Task: estimate the PET-MAD-S 1.6 (machine-learned potential) result for the SnZrS$_{3}$ (0 1 0) surface (Pnma) (film thickness 7.4 Å).
Answer: surface energy σ 0.6 J/m^2

Task: estimate the r2SCAN+rVV10 result for a nanosheet of YGaI$_{4}$ (C2/m) (2 layers thick).
Answer: E$_{vac}$ − E$_{VBM}$ 5.4 eV

Task: estimate the DFT (r2SCAN) result for a substitutional In atom in Au (on 1 of 27 sublattice sites) (remark: doubtful).
Answer: ΔE$_{sub}$ -0.8 eV

Q: What does DFT-PBEsol give for Ti substituting for Ta in LaLu$_{2}$TaO$_{7}$ (Cmcm) (on 1 of 4 sublattice sites)?
A: The calculated largest eigenvalue gap in the neighborhood of the Fermi level is 3.185 eV and the calculated energy of the lowest unoccupied state relative to the highest occupied state is 0.000 eV.

Q: What does BLYP give for In4NPAs2 (Pm)?
A: The calculated energy of the lowest unoccupied state relative to the highest occupied state is 0.000 eV.

Q: What does hybrid DFT (HSE06) give for Nb$_{4}$W$_{5}$Mo (P4/mmm) (remark: doubtful: it includes the strain energy of another functional's geometry)?
A: The heat of formation is -0.1 eV per atom.

Q: What does PET-OMat-S (machine-learned potential) give for BaCa$_{3}$Sr$_{4}$Cd$_{8}$ (R3m) (remark: doubtful: the cell and its end members may not have kept one structure)?
A: The formation energy referenced to the R3m phases of BaSrCd$_{2}$ and CaSrCd$_{2}$ is -4.191 meV per atom.

Task: estimate the r2SCAN+rVV10 result for MnO2 (Fd-3m) (remark: not the ground state).
Answer: magnetization M 1.0 μ_B/atom

Q: What does DFT (r2SCAN) give for the (010) surface of MgCd3S3Se (Cm) (4.1 Å film)?
A: The E$_{vac}$ − E$_{VBM}$ is 6.4 eV.

Q: What does DFT-PBEsol give for the (100) surface of SrPdNiAl5 (Imm2) (10.1 Å film)?
A: The vacuum work function is 4.0 eV.

Task: estimate the r2SCAN+SOC result for a neutral missing La atom in CaLaY$_{2}$Ru (P4/mmm) (supercell size: 30 atoms, reference: pure elements) (remark: doubtful: it includes the strain energy of another functional's geometry).
Answer: E$_{f}$ 2.3 eV

Q: What does HSE12 give for the KLiZnTe$_{2}$ (1 0 0) surface (C2/m) (film thickness 18.0 Å)?
A: The calculated band gap is 2.7 eV.

Q: What does PBEsol+DMFT give for Mn$_{3}$N$_{2}$ (P4/mmm)?
A: The highest long-lived on-site d-electron moment in the paramagnetic (PM) phase is 2.834 μ_B and the maximum instantaneous local moment of a d shell is 3.207 μ_B.

Task: estimate the DFT (r2SCAN) result for Ag2SiSTe2 (Cmc21).
Answer: heat of formation -0.2 eV per atom

Task: estimate the DFT-PBEsol result for the Cs$_{2}$NiBr$_{5}$ (1 0 0) surface (I4mm) (film thickness 18.8 Å).
Answer: E$_{vac}$ − E$_{VBM}$ 5.8 eV

Q: What does OFR2 give for the (001) surface of Sn2HgBi2 (P-1) (23.0 Å film) (remark: doubtful)?
A: The D(E) averaged from about 0.2 eV below to about 0.2 eV above E$_{F}$ is 0.527 states/eV per atom.